compound & space group & system & method & remark & result \\
\hline
Si (silicon) & - & defect pair of Au on a lattice site and Ga on a lattice site (AuSi–GaSi), net spin 1 μB at charge -1 and 0 μB at charge -2 & DD-r2SCAN & such values missed their lab check & emission width at 0 K (hole capture at charge -2) 0.11 eV \\
monoclinic hafnium oxide & - & defect pair of Ba at the Hf position and Ta at the Hf position (BaHf–TaHf), net spin 1 μB at charge -2 and 2 μB at charge -3 & HISS & the spin is unsure; the pair isn't bound at some charges; the host also self-traps holes; such values missed their lab check & emission width at 0 K (hole capture at charge -3) 0.53 eV \\
beta-silicon nitride & P63/m & defect pair of a Si-on-N antisite defect and a H interstitial defect (Si_N–H_i), on the N site with 3 Si neighbours at a mean 1.74 Å, net spin 1 μB at charge -1 and 0 μB at charge -2, in a metastable form at charge -1 & DD-r2SCAN & one charge is never the lowest (negative U); the pair isn't bound at some charges; such values missed their lab check & emission width at 0 K (electron capture at charge -1) 0.64 eV; emission width at 0 K (hole capture at charge -2) 0.53 eV \\
4H-SiC & P63mc & F on C's site next to a vacancy of C, on the quasi-cubic site of C and the quasi-cubic site of C, net spin 1 μB at charge +2 and 0 μB at charge +1, in a metastable form at charge +1 & hybrid DFT (HSE06) & such values missed their lab check & emission width at 0 K (electron capture at charge +2) 0.41 eV; emission width at 0 K (hole capture at charge +1) 0.39 eV \\
diamond (carbon) & - & defect pair of Be on a lattice site and a lattice vacancy (BeC–VC), net spin 1 μB at charge +1 and 0 μB at charge 0 & DD-r2SCAN & such values missed their lab check & emission width at 0 K (electron capture at charge +1) 0.26 eV \\
wurtzite AlN & P63mc & Sr on Al's site, net spin 1 μB at charge 0 and 0 μB at charge -1 & DD-r2SCAN & such values missed their lab check & emission width at 0 K (electron capture at charge 0) 0.52 eV; emission width at 0 K (hole capture at charge -1) 0.49 eV \\
monoclinic zirconia & P21/c & C interstitial defect (C_i), net spin 1 μB at charge +1 and 0 μB at charge 0 & DD-r2SCAN & one charge is never the lowest (negative U); the host also self-traps holes; such values missed their lab check & emission width at 0 K (hole capture at charge 0) 0.66 eV \\
beta-gallium oxide & C2/m & Sb at the Ga position (SbGa), on the Ga site with 6 O neighbours at a mean 2.00 Å, net spin 1 μB at charge +1 and 0 μB at charge 0 & HISS & one charge is never the lowest (negative U); the host also self-traps holes; such values missed their lab check & emission width at 0 K (hole capture at charge 0) 0.59 eV \\